DFT results

At the derived from r2SCAN and from the RPA on the volume (on r2SCAN's orbitals) level, PbAg2GeS4 (Ama2) shows a relative shrinkage in the random-phase approximation (RPA) of 2.9 %.